First-principles data

DFT-HSE06 gives the (010) facet of lanthanum nickel antimonide La$_{2}$NiSb (No. 62) (6.7 Å thin film) an E$_{vac}$ − E$_{F}$ of 3.14 eV.
PBEsol+SOC predicts that chromium replacing cobalt in uranium cobalt oxide UCoO$_{4}$ (No. 74) (1/4 substitution) has a net spin magnetization integrated over the cell of 11.01 μB, a highest spin moment of any atom of 2.571 μB and a largest single-atom μ$_{orb}$ (magnitude) of 0.193 μB.
PET-MAD-S 1.6 (machine-learned potential) predicts that AgCNTe (Pnnm) has a heat of formation of 0.34 eV per atom.
DFT-PBEsol gives the lanthanum rhodium phosphide LaRh$_{2}$P$_{2}$ (No. 139) a cell volume per atom of 16.5 Å3/atom.
DFT-PBEsol gives Li substituting for Sn in MnCo2Sn (Fm-3m) (1 in 8) an a of 5.854 Å, an avg. dopant–NN distance (8 neighbors) of 2.460 Å and a lattice volume change on a per-atom basis of -2.351 %.
DFT-HSE06 predicts that niobium replacing hafnium (8-fold site) in intermetallic Hf$_{5}$Sn$_{3}$ (No. 193) (1/20 substitution) has a substitution energy of -0.03 eV.
HSEsol predicts that intermetallic BaGa$_{4}$ (No. 139) has a N(E) within ~0.2 eV of E$_{F}$ of 0.220 states/eV per atom.
DFT-r2SCAN gives intermetallic Ti$_{2}$CrGa$_{2}$ (No. 127) a cell volume per atom of 15.9 Å3/atom.
DFT-r2SCAN predicts that Pt substituting for Ni (site 3 of 5) in Ni12AlSi3 (P4/mmm) (4.17% Pt) has an a of 3.500 Å, a c of 14.01 Å, an avg. dopant–NN distance (12 neighbors) of 2.515 Å and a lattice volume change on a per-atom basis of 1.910 %.
r2SCAN+SOC gives Pd substituting for Au in ZrAu (P4/nmm) (1 in 16) a N(E) within ~0.4 eV of E$_{F}$ of 0.524 states/eV per atom.
TM gives intermetallic CaMgAu$_{2}$ (No. 123) (remark: doubtful: it includes the strain energy of another functional's geometry) a heat of formation of -0.55 eV per atom.
EV93 gives lead replacing lithium in ThLiNSe (No. 166) (1/8 substitution) (remark: doubtful: the moment doesn't fit the electron count, so bands are partly filled on this k-mesh) a calculated maximum gap around the Fermi energy of 1.464 eV and a calculated highest occupied to lowest unoccupied eigenvalue gap of 0.000 eV.
DFT-r2SCAN gives the (001) facet of yttrium hafnium oxide Y$_{2}$HfO$_{5}$ (No. 63) (10.8 Å thin film) a conduction band minimum below the vacuum level of 1.04 eV.
DFT-PBEsol gives an intermetallic Mn$_{3}$Co$_{4}$Ga(100) slab (No. 139) (6.0 Å thin film) an E$_{vac}$ − E$_{F}$ of 4.83 eV.
DFT-PBEsol predicts that a RhAsP(001) slab (No. 4) (13.7 Å thin film) has an E$_{vac}$ − E$_{F}$ of 4.96 eV.
optPBE-vdW predicts that a (100) thin film of intermetallic MgHfBi (thickness ≈ 11 Å, indexed as {110} in the underlying tetragonal cell, Hg substituted for the outermost Mg) has an E$_{vac}$ − E$_{F}$ of 4.29 eV.